Mo₂Ba₃O₅I₂ (I4/mmm, tetragonal) / DFT (r2SCAN) / mass density: 6.12 g/cc / formation energy with respect to competing phases: 203 meV/atom / cohesive energy: 5.07 eV per atom
Co₃Tc (P6₃/mmc, hexagonal) / DFT (r2SCAN) / mass density: 10.04 g/cc / formation energy with respect to competing phases: 144 meV/atom / cohesive energy: 4.97 eV per atom / N(EF): 0.88 per eV per atom
Os₇Ta₄Si₆ (Im3̄m, cubic) / DFT-PBE / mass density: 14.63 g/cc / formation energy with respect to competing phases: 114 meV/atom / cohesive energy: 7.35 eV per atom / N(EF): 0.48 per eV per atom
BiAc₄O₄Br (P4/mmm, tetragonal) / r2SCANh / mass density: 8.40 g/cc / formation energy with respect to competing phases: 72 meV/atom
MgGa₂Se₄ (magnesium gallium selenide) (Pc, monoclinic) / r2SCAN+D3 / mass density: 4.54 g/cc / formation energy with respect to competing phases: -2 meV/atom
CuKS (Pnma, orthorhombic) / DFT-PBE / mass density: 2.45 g/cc / formation energy with respect to competing phases: -37 meV/atom / cohesive energy: 3.26 eV per atom
HfRu11 (P-62m) / DFT (r2SCAN) / mass density: 12.73 g/cc / formation energy with respect to competing phases: 112 meV/atom / cohesive energy: 6.33 eV per atom / N(EF): 1.00 per eV per atom
CsH₃IF₃ (R3, rhombohedral) / DFT-PBE / mass density: 2.53 g/cc / formation energy with respect to competing phases: 14 meV/atom / cohesive energy: 3.12 eV per atom
Ba2InPuO6 (Fm-3m) / DFT (r2SCAN) / mass density: 7.76 g/cc / formation energy with respect to competing phases: -49 meV/atom / cohesive energy: 5.54 eV per atom
Ca(BH₄)₂ (calcium tetrahydroborate) (P4̄2m, tetragonal) / DFT (r2SCAN) / mass density: 1.10 g/cc / cohesive energy: 3.38 eV per atom; vs observed: Ca(BH4)2 (phase not stated): density = 1.069 g/cm³
BeNi₂Co₂ (I4/mmm, tetragonal) / DFT (r2SCAN) / mass density: 8.18 g/cc / formation energy with respect to competing phases: 37 meV/atom / cohesive energy: 4.67 eV per atom / N(EF): 0.53 per eV per atom
ordered Cs₀.₅Na₀.₅Cu₃S₂ (Cm, monoclinic) / DFT (r2SCAN) / mass density: 5.02 g/cc / cohesive energy: 3.62 eV per atom
CrFeNiO₄ (Imma, orthorhombic) / DFT (r2SCAN) / mass density: 5.41 g/cc / formation energy with respect to competing phases: -37 meV/atom / cohesive energy: 5.32 eV per atom
PdRe₃Ta₁₃Se₂ (I4mm, tetragonal), no spin / r2SCAN+rVV10 / mass density: 15.95 g/cc / cohesive energy: 7.83 eV per atom / N(EF): 0.556 per eV per atom
CoCrI4 (P21212) / r2SCAN+U+rVV10 / mass density: 5.31 g/cc
ZrLa₃As₅ (P6₃/mcm, hexagonal) / DFT (r2SCAN) / mass density: 6.71 g/cc / formation energy with respect to competing phases: 65 meV/atom / cohesive energy: 5.02 eV per atom / N(EF): 0.25 per eV per atom